Computed values

BiCaS2F, freestanding sheet
functional: PBEsol
CBM depth below vacuum: 4.2 eV

AlCuRu(110) slab (F-43m), 7.9 Å film
functional: PBEsol
E_surf: 1.7 J/m2

LiO (P-62m), neutral Va(O) defect (site 1 of 2), 36-atom cell, Li-rich
functional: SCAN
remark: doubtful: it includes the strain energy of another functional's geometry
E_f: -2.4 eV

Al2PAs (Cm), neutral Al vacancy (site 2 of 6), 48-atom cell, from the pure elements
functional: PBEsol
E_f: 4.3 eV

InAl4P3As2 (Cm), (010) surface, 8.0 Å film
functional: PBE
ionization energy: 5.5 eV

CdI2-type SnSe2, freestanding sheet, 2 layers
functional: r2SCAN+rVV10
CBM depth below vacuum: 5.4 eV
observed: SnSe2 (P-3m1): electron affinity = 5.18 eV (n-type)

FeB-type ZrGe(100) slab, 14.2 Å film
functional: MACE-MPA-0 (machine-learned potential)
E_surf: 1.9 J/m2

WC-type MoN(11-20) slab, 5.7 Å film
functional: PBE
mean nearest-neighbour (NN) spacing: 2.092 Å
separation of the film's two opposite outermost atomic planes: 4.159 Å
smallest interatomic separation: 2.060 Å

Nb2SiN (Amm2)
functional: PBE
mean atomic volume: 14 Å³/atom

CdPtSb3 (I4mm), freestanding sheet, 3 layers
functional: PBE
theoretical Eg: 0.0 eV

CdSrSbF(100) slab (P4/nmm), 4.4 Å film
functional: PBEsol
CBM depth below vacuum: 3.2 eV

Co2HfSi (P4/mmm)
functional: PBEsol
bulk elastic modulus: 198 GPa